Simulation summary

Within r2SCAN+rVV10, a shorted capacitor of polar (Pca21) Hf0.5Zr0.5O2 (001) between O-ended RuO2(100) electrodes (8 cation planes thick, ordered alloy, rutile RuO2 strained to fit the film, abrupt single-domain model, polarization counted from cubic fluorite, with 1/2 O removed and 1/2 F added for each outermost cation at its top interface, polarized away from the top interface) (remark: not checked against measurements; sensitive to spin; sensitive to spin in the reference capacitor; the reference film became distorted at an interface) is found to have an n-type Schottky barrier shift at the top interface with respect to the stoichiometric case of -0.56 eV. Within LDA on r2SCAN+rVV10 geometries, a shorted capacitor of polar (Pca21) Hf0.5Zr0.5O2 (111) between Pt(111) electrodes (6 cation planes thick, ordered alloy, fcc Pt strained to fit the film, abrupt single-domain model, polarization counted from cubic fluorite, with Si in place of all the outermost cations at its top interface, polarized toward the top interface) (remark: not checked against measurements; an electrode reconstructed; rough, as the potential in the film isn't linear; an electrode reconstructed in the reference capacitor) is found to have an n-type Schottky barrier shift at the top interface with respect to the stoichiometric case of -0.56 eV. a shorted capacitor of polar (Pca21) Hf0.5Zr0.5O2 (001) between W(110) electrodes (8 cation planes thick, ordered alloy, bcc W strained to fit the film, abrupt single-domain model, polarization counted from cubic fluorite, with Mo in place of all the outermost cations and 1 O added for each outermost cation at its top interface, polarized away from the top interface) was studied in r2SCAN+rVV10 (remark: not checked against measurements; sensitive to spin), where its n-type Schottky barrier shift at the top interface with respect to the stoichiometric case equals 0.65 eV. Within r2SCAN+rVV10, the Mo(110)/wz-Al₀.₆₇Sc₀.₃₃N(0001)/Mo(110) heterostructure under short-circuit conditions (8 cation planes thick, ordered alloy with zigzag chains of the rarer cation, bcc Mo strained to fit the film, abrupt single-domain model, with 1/3 N removed and 1/3 O added for each outermost cation at its top interface, polarized away from the top interface) (remark: not checked against measurements) is found to have an n-type Schottky barrier shift at the top interface with respect to the stoichiometric case of 0.00 eV. Within r2SCAN+rVV10, a shorted capacitor of polar (Pca21) ZrO2 (001) between Mo(110) electrodes (8 cation planes thick, bcc Mo strained to fit the film, abrupt single-domain model, polarization counted from cubic fluorite, with 1 O removed for each outermost cation at its top interface, polarized toward the top interface) (remark: not checked against measurements) is found to have an n-type Schottky barrier shift at the top interface with respect to the stoichiometric case of -0.96 eV.